The recoil ejection of H from the surface of β-Si3N4(0001) with 6.0 Cl and 6.0 NH per nm² (single recoil event of 5.4 eV, H knocked outward at 0° to the surface normal, starting 1.01 Å below the highest atom, 1 H-N bond to the substrate, 1.50 nm² supercell at 0 K) was studied in r²SCAN molecular dynamics, where its spin moment inside the atomic spheres of the hydrogen at 1.81 fs equals 0.00 μB, its spin moment inside the atomic spheres of the hydrogen at 4.44 fs equals 0.00 μB, its spin moment inside the atomic spheres of the hydrogen at 10.61 fs equals 0.33 μB, its spin moment inside the atomic spheres of the hydrogen at 20.3 fs equals 0.37 μB, its spin moment inside the atomic spheres of the hydrogen at 28.58 fs equals 0.38 μB and its spin moment inside the atomic spheres of the hydrogen at 36.31 fs equals 0.38 μB. Within HSE06 on r²SCAN geometries, an O atom (bonded to 1 In, 1 Ga and 1 Zn; to 2 In, 1 Ga and 1 Zn without the defect; 3.74 Å from the defect) at interstitial H (charge -1; as H on metal; nearest metals In at 1.9 Å, In at 2.1 Å, Ga at 3.1 Å, Ga at 3.1 Å and Zn at 3.4 Å) in low-density a-InGaZnO4 (ρ = 5.24 g/cm³) (remark: such values missed their lab check; a learned potential made the glass; usually not the lowest form at this charge) is found to have an oxygen-17 quadrupolar coupling C_Q of -2.85 MHz. Within r²SCAN-D4//ωB97X-D3(BJ), the gas-phase reaction Hf(CH3O)(MeCp)2(CH3) + Si(NH2)4 → Hf(NHSi(NH2)3)(CH3O)(MeCp)(CH3) + MeCpH (second reactant: a molecular model of an amino group; surface modeled: silicon nitride; MeCpH: 1-methylcyclopentadiene) (remark: not checked against measurements; the new group bends back onto the metal, which a surface may not allow) is found to have an enthalpy change of the reaction at 298 K of 31.3 kJ/mol. Within rev-vdW-DF2, a 4-atom Sb cluster on Si(111), with one H on each top Si atom (lowest form found, unreacted with the surface) (remark: the same calculation in r2SCAN+rVV10 missed its lab check) is found to have an Eb/n relative to isolated gas-phase atoms (positive = bound) of 2.52 eV. Within rev-vdW-DF2, SiCl3 on Si-terminated C54 TiSi2(111) with 8.8 preadsorbed Si atoms per nm² (supercell area of 1.36 nm²) is found to have an adsorbate net charge from Bader charge analysis of -0.14 e, a Δφ on adsorption of 0.10 eV and a highest harmonic wavenumber of the adsorbate of 551 cm⁻¹. a single N-for-O substitution in an amorphous oxide with cation composition In:Ga:Zn = 2:1:1 (mean across 3 sites, defect anion's nearest neighbours 3 In and 1 Zn, Fermi level at Ec, referred to ½N2 and ½O2) was studied in HSE06 (remark: a learned potential made the glass; not checked against measurements, and a related check on crystals missed), where its E_f (q = -1) equals 4.01 eV. Within ωB97M-V//ωB97X-D3(BJ), the gas-phase dissociation Al(CH2Ph)Cl2⁻ → AlCl2 + CH2Ph⁻ (remark: not checked against measurements) is found to have an E_diss at 0 K of 3.17 eV. Within transition-state theory on optB88-vdW//r²SCAN+rVV10, (cyclopentadienyl)tris(dimethylamido)hafnium adsorbed on a full inhibitor layer of 2,2,6,6-tetramethyl-3,5-heptanedione (enol) (bound by Hthd + OH* → C11H19O2* + H2O; 1.7 per nm²), less one molecule per cell, on amorphous HfO2 with 6.7 OH/nm² (lateral cell area 1.19 nm², under 10 Pa of gas) (remark: not checked against measurements; one patch of a glass that a learned potential made; with estimated vibrations) is found to have a common logarithm of the fraction of sites occupied by the intact molecule at equilibrium at 250 °C, disregarding reactions of -2.2. Within r²SCAN+rVV10, BuSH adsorbed on bare θ-TaN(0001), ending in Ta (molecular adsorption, coverage 1.12 nm⁻²) (remark: the surface is metastable, as it has a lower form; at best metastable, as a reacted form is lower in r2SCAN+rVV10) is found to have a Q_Bader(adsorbate), net of -0.50 e and a ΔΦ of -1.38 eV. interstitial H near the interface of Si2N2O on Si(001) (4.5 Å into the amorphous Si2N2O from interface 2, bonded to 1 N at charge +1, bonded to 2 Si at charge -1) was studied in HSE06 (remark: one site in one model; this method missed its lab check), where its one third of the trace of the 1H hyperfine tensor A, atom with the most spin, charge state 0 equals 1171.9 MHz. Within HSE06 ΔSCF, a Hf atom (bonded to 5 O at 1.99 to 2.22 Å; 2.0 Å from the defect's centre; 2.6 Å into the amorphous HfO2 from the interface) at an O vacancy (charge +1; spin moment 1 μB; 0.9 Å into the amorphous HfO2 from the interface) in a stack of HfO2 film on the Si(001) substrate (remark: atoms' shifts narrowly missed their lab check; one small model of the interface; the mean of any spin-split line; includes a move of the unpaired electrons, which photoemission may not show; the frozen core made Hf's shifts 21% too large in test molecules) is found to have a ΔEB(Hf 4f) referenced to the average line position inside the a-HfO2 layer without the defect of 0.05 eV. Al_Ga-H complex near the a-SiO2/a-InGaZnO4 interface (2.6 Å into the a-InGaZnO4 from interface 1) was studied in HSE06 (remark: one site in one model), where its net spin moment, q = +1 equals 0.00 μB. Within optB88-vdW//r²SCAN+rVV10, the reaction Mo(NtBu)2(NMe2)2 → Mo(NtBu)2(NMe2)* + NMe2* (Mo(NtBu)2(NMe2)2 = bis(tert-butylimido)bis(dimethylamido)molybdenum) at a full inhibitor layer of acetylacetone (enol) (bound by Hacac → C5H7O2* + ½ H2; 3.4 per nm²), less one molecule per cell, on bare (100) face of TiN (surface cell area 1.78 nm²) (remark: not checked against measurements; a product has no bond to the surface, and might desorb) is found to have a reaction energy with the products still adsorbed, referenced to the separated reactants of -0.23 eV. a freestanding (001)-oriented monoclinic Hf0.5Zr0.5O2 (P21/c) thin film with a thickness of 6 cation layers (Hf/Zr alternating plane by plane, coverage of 1 added O (as peroxide) per 27 Å² on each face) was studied in r²SCAN on r²SCAN+rVV10 geometries (remark: not checked against measurements), where its surface energy γ (mean of both faces, relative to the crystal and free O2 at 0 K) equals 1.73 J m-2, its relative energy ΔE taking the bulk m-phase (P21/c) and isolated O2 at 0 K as zero equals 478.7 meV per cation, its parent-crystal ΔE vs. bulk monoclinic (P21/c) equals 0.3 meV per cation, its energy change on O2 uptake by the bare film to form peroxide, per oxygen atom added (negative if favored) equals 0.098 eV and its absolute difference in E_vac between the top and bottom surfaces equals 0.33 eV. gaseous SiH2(SH) (name: dihydrido(sulfanyl)silicon) was studied in r²SCAN-D4//ωB97X-D3(BJ) (remark: not checked against measurements), where its ionization energy without geometry relaxation equals 8.27 eV, its AIE equals 7.46 eV, its vertical EA equals 0.80 eV, its adiabatic electron affinity (AEA) equals 1.57 eV and its negative-ion vertical detachment energy equals 2.18 eV. the isolated neutral Cr–Au diatomic system (lowest electronic state found, relative to the separated-atom limit) was studied in scalar-relativistic Hartree-Fock (remark: not checked against measurements), where its energy relative to the separated atoms at R = 0.3 Å equals 10480.7 eV, its energy relative to the separated atoms at R = 0.35 Å equals 6978.7 eV, its energy relative to the separated atoms at R = 0.4 Å equals 4748.1 eV, its energy relative to the separated atoms at R = 0.45 Å equals 3334.5 eV, its energy relative to the separated atoms at R = 0.5 Å equals 2410.8 eV and its energy relative to the separated atoms at R = 0.6 Å equals 1326.2 eV. Within PBEsol, Si-substituted wurtzite Al0.75Sc0.25N (cation-site fraction 6.25%) with compensating cation vacancies (cation-site fraction 2.08%) ((0001) layer biaxially strained by +1%, one quasi-random Al32Sc12Si3N48 structure, one polar domain) (remark: not checked against measurements) is found to have an e33 piezoelectric coefficient of 2.69 C m⁻², an e31 piezoelectric coefficient of -0.57 C m⁻², an e15 piezoelectric coefficient of -0.22 C m⁻² and an e31,f of -2.19 C m⁻². Ti-doped monoclinic ZrO2 (P21/c) with 6.25% of cation sites substituted (epitaxial constraint: polar phase (001), biaxial strain +2%, orientation of lowest energy for this phase, 1 SQS, Zr30Ti2O64) was studied in r²SCAN+rVV10, where its calculated density equals 5.727 g/cc and its effective polar phonon wavenumber equals 340 cm⁻¹. the gas-phase reaction RuF2 → RuF + F was studied in PBE0-D3(BJ) (remark: spin-orbit coupling is treated only roughly), where its interatomic distance from ruthenium to the fluorine atom of the leaving ligand in the reactant equals 1.870 angstrom, its total Wiberg-Mayer bond order to the leaving ligand equals 0.67, its relaxed force constant of the bond that breaks equals 394 N/m, its q_Bader(leaving ligand) in the reactant equals -0.66 e and its ΔE_elec for dissociation into unrelaxed fragments equals 521 kJ/mol. Within PBE0-D3(BJ)//ωB97X-D3(BJ), the reaction Zn(C2H5)2(g) + Si2H6(g) → Zn(C2H5)(SiH3)(g) + SiH3CH2CH3(g) (remark: not checked against measurements) is found to have a Δ‡H at 298 K (singlet PES, referenced to separated reactants) of 120.4 kJ/mol. An Al atom (bonded to 3 C, and to O of the surface) of intact adsorbed AlMe3 on hydroxylated α-Al2O3(0001), with 15.3 bridging OH per nm² (coverage 0.73 per nm²) was studied in PBEsol ΔSCF on r²SCAN+rVV10 geometries (remark: its lab check passed, but had no case like this; its calibration, in a metal, may not carry over), where its Al 2p3/2 binding energy (referenced to the vacuum level of the adsorbate-free surface, calibrated to one measured line) equals 76.80 eV. wurtzite AlN with Sc on 16.7% of the cation sites ((0001) film at +3% biaxial strain, one quasi-random Al40Sc8N48 cell, single domain) was studied in PBEsol (remark: not checked against measurements), where its stiffness matrix element C11 equals 296 GPa, its stiffness matrix element C12 equals 116 GPa, its stiffness matrix element C13 equals 120 GPa, its stiffness matrix element C33 equals 177 GPa and its stiffness matrix element C44 equals 118 GPa. Rh on Mg's site in MgO [Fm-3m] was studied in r²SCAN with HSE06 band edges (remark: less sure for a partly filled d or f shell; a charge may not be stable; an unsure finite-size correction; the carriers may be the host's own; the host's gap may be too narrow), where its E(3+/2+) - E_VBM equals 0.10 eV and its E_CBM - E(3+/2+) equals 6.44 eV. Within binary-encounter-Bethe (BEB) theory on Hartree-Fock orbitals with an ωB97M-V threshold, gaseous Mo(CO)3(PMe3) (name: tricarbonyl(trimethylphosphine)molybdenum) (remark: not checked against measurements; Hartree-Fock's electronic state may differ from DFT's) is found to have an electron collisional ionisation rate coefficient in a Maxwellian plasma with kT_e = 2 eV of 1.4e-15 m³/s, an electron collisional ionisation rate coefficient in a Maxwellian plasma with kT_e = 3 eV of 7.8e-15 m³/s, an electron collisional ionisation rate coefficient in a Maxwellian plasma with kT_e = 5 eV of 3.9e-14 m³/s and an electron collisional ionisation rate coefficient in a Maxwellian plasma with kT_e = 10 eV of 1.8e-13 m³/s.